Simulation summary

[r2SCAN on HSE06 geometries] monoclinic hafnia [No. 14], Cu_i, charge +2, spin 1/2, about Ci symmetry, nucleus: O with 1 Cu at 1.91 Å and 3 Hf at 2.15 to 2.21 Å, 1.91 Å from the atom with the most spin, mean of 2 alike: nuclear quadrupole coupling constant of ¹⁷O = -3.50 MHz, spin-up minus spin-down electron count in the atom's Voronoi cell = 0.104 electrons
[RPA@PBEsol//r2SCAN+rVV10] SiMe3(OMe) adsorbed on Ru(0001), with a full layer of H in fcc hollows, coverage 0.99 per nm², intact (remark: not checked against measurements): adsorption energy (negative if bound) = -0.35 eV
[CCSD(T)//ωB97X-D3(BJ)] gas-phase dissociative ionization e⁻ + Ru(C4H6) → Ru + 1,3-C4H6⁺ + 2 e⁻, ligand: butadiene (remark: not checked against measurements; some of this molecule's thresholds have a large triples correction; an atom's spin-orbit lowering may be too small): thermochemical threshold at 0 K = 11.50 eV
[r2SCAN on r2SCAN+rVV10 geometries] bare Si(100) p(2×2) surface with tilted dimers, surface Si atom (bonded to 3 Si, and to Si of the adsorbate; 0.4 Å below the adsorbate-free surface's top heavy atom) beside reacted SiI4 (split into I2Si (on Si) and 2 × I (on Si)), coverage 0.85 per nm² (remark: other products may be lower): ground-state q_Bader(Si) = 0.01 e, Bader charge on core-ionised Si, counting the hole's positive charge = -1.37 e
[rev-vdW-DF2] RhAl(110) slab with one As atom substituted at the Rh site 2.3 Å below its Al/Rh-terminated surface (remark: this method missed its lab check on pure metals; metastable, as a structure with a displaced host atom lies lower): formation energy of substitutional As at the Rh site relative to AsH3(g) − 3/2 H2(g) and Rh(s) = 2.17 eV, impurity segregation energy, E(this site) − E(same site type 4.3 Å deep) = -0.84 eV
[PBE0-D3(BJ)/SMD//B3LYP-D4] aqueous cleavage of the Si-O bond of Si(CH3)3-OSi(OH)3 (a cluster model of a silylated oxide or low-k film) by H3PO4 with H3O⁺, 3 further explicit waters, etchant at 1 mol/L, its parts already together, direct path with no adduct (remark: this method missed its lab check): Gibbs free energy of activation ΔG‡ at 25 °C for the greatest climb from the reactants or any previously reached minimum = 100.0 kJ mol⁻¹, log₁₀(k_TST/s⁻¹) per bond (25 °C, [preassociated etchant] = 1 M) = -4.7
[RPBE] threefold-coordinated Al with a dangling bond (bonded to three N) near Si3N4/Al0.25Ga0.75N interfaces on polar Al0.25Ga0.75N faces, 0.7 Å into the Al0.25Ga0.75N from interface 1, the metal face, (0001), of Al0.25Ga0.75N against Si3N4, total charge 0, reaction: among the atoms of Al-H + HF, a step that breaks Al-H and N-H and forms H-H (remark: one path at one site in one model; a more direct path may be much lower; not checked against measurements): E_a (forward) = 0.26 eV, backward barrier = 0.44 eV
[HSE06 (partly with r2SCAN force constants) + T-matrix and Boltzmann transport] 4H-silicon carbide [No. 186], Y_C, 4H polytype, quasi-cubic (k) C site, charge +2, 1 unpaired electron, Y relaxed off the site, no free-carrier scattering, 1e20 defects/cm³, averaged over directions (remark: the same calculation in r2SCAN missed its lab check on dopants that give free carriers; leaves out scattering by the defect's spin or reorientation; from a small supercell, whose images affect the defect strongly): κ_L (300 K, defect mass perturbation only) = 188 W/(m·K)
[RPBE-D3//r2SCAN+rVV10] clean beta-phase Ga2O3(010) substrate after NH3 adsorption, coverage 0.73 per nm², intact (remark: the surface is metastable, as it has a lower form): adsorption energy (negative if bound) = -1.67 eV
[rev-vdW-DF2 on r2SCAN+rVV10 geometries] ZrO2 glass, one Ne atom, at one cell's lowest site, centred 2.28 Å from the nearest atom of the undisturbed glass, closest contact Ne to O 2.48 Å (remark: not checked against measurements; a learned potential made the glass): ΔE_sol (free gas → dissolved state, negative if exothermic) = 0.44 eV
[r2SCAN] added potassium atom in amorphous SiO2 with OH/Si = 1/6, charge +1, mean over cells' lowest sites (remark: the glass is a bond-switching model): Bader charge of K = 0.91 e, total magnetisation = 0 Bohr magnetons
[rev-vdW-DF2 with HSE06 band edges] A-type lanthana, Nb_La, with the pure elements as reservoirs (remark: not checked against measurements): defect formation energy at mid-gap = 2.16 eV, ground-state defect charge for E_F − E_V = E_g/2 = 2 e
[CCSD(T)//PBE0-D3(BJ)] gas-phase reaction TeEt2 + HF → TeEtF + C2H6 (remark: not checked against measurements; the barrier from the reactants' complex may be much higher): enthalpy of activation at 298 K (one step, relative to separated reactants) = 227.2 kJ mol⁻¹
[rev-vdW-DF2] solid phase of Sn(C14H22N2), molecular crystal, space group Cmcm, 2 formula units per primitive cell: mean Sn-N bond length = 2.120 Å, intermolecular d_min(H···H) = 2.13 Å, intermolecular d_min(C···H) = 2.90 Å, intermolecular d_min(C···C) = 3.90 Å, intermolecular d_min(Sn···C) = 3.50 Å
[TASK on r2SCAN geometries] heavily Bi-doped Si3Ge (P-4m2) with 2.08% substitution on the Ge sublattice (2.5×10²⁰ cm⁻³), ordered alloy, periodic array of neutral dopants, at the undoped r2SCAN lattice, no spin-orbit coupling (remark: the same calculation in HSE06 missed its lab check; the sampled k-points may miss some valleys): height of the Fermi level above the valence band top = 0.953 eV, conduction-electron optical mass m_opt = 0.439 m0, intraband plasma frequency = 0.888 eV
[scalar-relativistic MP2] pair of neutral Ge and Sn atoms in vacuum, lowest electronic state found, head-on collision, by centre-of-mass energy (remark: not checked against measurements): r_min(E = 1 eV) = 1.870 Å, r_min(E = 3 eV) = 1.777 Å, r_min(E = 10 eV) = 1.597 Å, r_min(E = 30 eV) = 1.375 Å, r_min(E = 100 eV) = 1.115 Å, r_min(E = 300 eV) = 0.890 Å
[DD-PBE0 on HSE06 geometries] HfZrO4 (HZO) [No. 7], Ti_Hf, polar orthorhombic phase, Hf and Zr in alternate (001) planes, charge +2, spin 1, about C1 symmetry, nucleus: Ti with 7 O at 1.90 to 2.21 Å, part of the defect, 2.21 Å from the atom with the most spin (remark: transition-metal guests' couplings missed their lab check; a lower, rearranged state exists; the orbital term is left out, and may be large): ⁴⁷Ti anisotropic hyperfine coupling b (A∥ = a + 2b) = 0.10 MHz
[HSE06 on r2SCAN+rVV10 geometries] an antiparallel bilayer of SnSe2 in AbC AcB stacking, under a vertical pressure of 2 GPa, sites lettered from the bottom, anions in capitals (remark: not checked against measurements): ⟨φ⟩_top − ⟨φ⟩_bottom (layer averages of the electrostatic potential at the atoms) = 32.2 mV
[ωB97M-V//ωB97X-D3(BJ)] gas-phase dissociation GeCpCl3⁺ → GeCl3⁺ + Cp (remark: not checked against measurements): ΔE_diss(0 K) = 2.50 eV
[r2SCAN+rVV10] HI adsorbed on bare cubic TaN(100), distorted, coverage 0.65 per nm², intact (remark: the thin slab distorts; the surface is metastable, as it has a lower form; at best metastable, as a reacted form is lower in r2SCAN+rVV10): slab deformation energy = 0.05 eV, adsorbate deformation energy = 0.01 eV, interaction energy (E_int) of the distorted fragments, adsorbate and surface = -0.62 eV, nonlocal dispersion component of E_ads = -0.25 eV, adsorption-induced change in zero-point energy = 0.02 eV, highest adsorbate harmonic frequency = 2068 cm-1
[rev-vdW-DF2] surface reaction SiH2Cl_ads → SiH2_ads + Cl_ads on single-crystal Mo(110) (remark: the saddle is mainly another motion than the bond's breaking): Si-Cl bond length in the transition state (breaking bond) = 2.12 Å, magnitude of the imaginary frequency at the transition state in the rigid-slab approximation = 85 cm-1, net charge on the adsorbate at the saddle point (Bader partitioning) = -0.48 e, zero-point vibrational energy correction to the forward reaction barrier = 0.04 eV
[rev-vdW-DF2] Al(CH3)I2* fragmentation step giving AlI2* + CH3* on an Cu(111) slab: Al-C bond length in the transition state (breaking bond) = 2.83 Å, magnitude of the imaginary frequency at the transition state in the rigid-slab approximation = 112 cm-1, net charge on the adsorbate at the saddle point (Bader partitioning) = 0.22 e, zero-point vibrational energy correction to the forward reaction barrier = -0.03 eV
[r2SCAN+rVV10] polar orthorhombic (Pca21) Hf0.5Zr0.5O2 with uncompensated vacancies on 3.12% of the O sites, stress-free, one quasi-random Hf16Zr16O62 cell, single domain, axis 1 the long one and 3 along the polarization as counted from fluorite (remark: not checked against measurements): piezoelectric stress coefficient e33 = -1.84 C/m², piezoelectric stress coefficient e31 = -1.41 C/m², piezoelectric stress coefficient e32 = -1.60 C/m², piezoelectric stress coefficient e15 = -0.21 C/m², piezoelectric stress coefficient e24 = 0.67 C/m²
[B3LYP-D4/C-PCM] second transition state in the aqueous cleavage of the B-O bond of [B(OH)2F-OSiH3]⁻ (a cluster model of borosilicate glass) by acid hydrolysis with H3O⁺, 3 further explicit waters, etchant at 1 mol/L, dissociative path; at this point: B-O forms: internuclear distance of the scissile B–O bond to the leaving group = 3.509 Å, imag. freq. (abs. value) = 164 cm-1, length of the partially formed B-O bond = 2.087 Å, forming bond–leaving group bond angle = 78 degrees
[r2SCAN] amorphous In-Ga-Zn-O (In:Ga:Zn = 1:1:4), O atom (bonded to 3 In and 1 Zn; to 2 In and 1 Zn without the defect; 3.36 Å from the defect) at interstitial H (charge -1; as H on metal; nearest metals Ga at 1.5 Å, In at 2.3 Å, Zn at 2.5 Å, Zn at 2.5 Å and Zn at 3.1 Å) (remark: not checked against measurements; a learned potential made the glass; usually not the lowest form at this charge; includes a lasting rearrangement of the glass; without the cell's charged background, about 0.2 eV higher per unit of positive charge; with the core hole its sign may differ): initial-state ΔBE(O 1s) vs. the O mean in the defect-free film = -0.29 eV, initial-state ΔBE(O 1s) vs. the same atom without the defect = 0.19 eV
[HSE06 (partly with r2SCAN force constants) + T-matrix and Boltzmann transport] rock salt magnesia, C_Mg, charge +2, C relaxed off the site, no free-carrier scattering, 1e20 defects/cm³ (remark: the same calculation in r2SCAN missed its lab check on dopants that give free carriers; the defect's scattering is probably a little low): lattice thermal conductivity at 300 K with a boundary scattering length of 20 nm = 14.3 W/(m·K), lattice thermal conductivity at 300 K with a boundary scattering length of 100 nm = 21.1 W/(m·K), lattice thermal conductivity at 300 K with a boundary scattering length of 1000 nm = 28.4 W/(m·K)
[scalar-relativistic r2SCAN] pair of neutral He and Ru atoms in vacuum, lowest electronic state found, the interaction energy over the bare nuclei's repulsion (remark: not checked against measurements): Coulomb screening factor for atoms 0.7 Å apart = 0.0374, Coulomb screening factor for atoms 0.8 Å apart = 0.0259, Coulomb screening factor for atoms 0.9 Å apart = 0.0179, Coulomb screening factor for atoms 1 Å apart = 0.0122, Coulomb screening factor for atoms 1.1 Å apart = 0.00822, Coulomb screening factor for atoms 1.2 Å apart = 0.00551
[r2SCAN] amorphous InGaZnO4, Zn atom (bonded to 4 O; 3.99 Å from the defect) at interstitial H (charge +1; as a hydroxyl; nearest metals Ga at 2.5 Å, In at 2.6 Å, In at 2.7 Å, In at 2.9 Å and Ga at 2.9 Å) (remark: not checked against measurements; a learned potential made the glass; includes a lasting rearrangement of the glass; without the cell's charged background, about 0.2 eV higher per unit of positive charge; with the core hole its sign may differ): initial-state ΔBE(Zn 1s) vs. the Zn mean in the defect-free film = -0.41 eV, initial-state ΔBE(Zn 1s) vs. the same atom without the defect = 0.01 eV
[PBE0-D3(BJ)//ωB97X-D3(BJ)] gas-phase dissociative electron attachment e⁻ + tBuCHO → (CH3)3CCO⁻ + H, parent molecule: 2,2-dimethylpropanal (remark: not checked against measurements): thermochemical threshold at 0 K = 3.33 eV
[r2SCAN+rVV10] amorphous Si3N4 with 4.3×10¹⁴ cm⁻² NH2 and 4.3×10¹⁴ cm⁻² NH, full inhibitor layer of butanoic acid (bound by nPrCOOH + NH2* → C4H7O2* + NH3), 1.16 nm² cell, 4.3 molecules per nm² (remark: this method missed its lab check on layers' densities and losses; one patch of a glass that a learned potential made; the slab has a lower form): mean ΔE_r per molecule = -0.67 eV, reaction energy of putting back the most weakly held molecule = -0.59 eV
[r2SCAN+rVV10] zinc blende Al0.75Sc0.25N doped with 2.08% In on the cation sites, stress-free, one quasi-random Al35Sc12InN48 cell: effective coordination number of N = 3.8, average bond distance of N to its bonded neighbors = 1.938 Å
[CCSD(T)//ωB97X-D3(BJ)] splitting of a free CrI3 molecule into neutral CrI2 and I fragments (remark: not checked against measurements; some of this molecule's thresholds have a large triples correction; includes a large, rough spin-orbit shift): dissociation energy at 0 K = 1.56 eV